DFT results

BaLiSb (space group P63/mmc)
functional: r²SCAN
net magnetization: 0.0 μB/atom

Co19Dy5P12 (space group P-62m)
functional: r²SCAN
remark: 4f moments left out
maximum magnetic moment on an individual atom: 1.43 μB
saturation magnetization: 0.24 T
spin polarization ratio at the Fermi energy (absolute value): 75 %
energy by which FM order is favored over the best competing order: 8 meV per magnetic atom

Cu4CsS3 (space group P4/mmm)
functional: r²SCAN
cell volume per atom: 19 Å^3/atom

barium arsenate(0001) surface (space group R-3m)
functional: r2SCAN+rVV10
valence band maximum below the vacuum level: 4.9 eV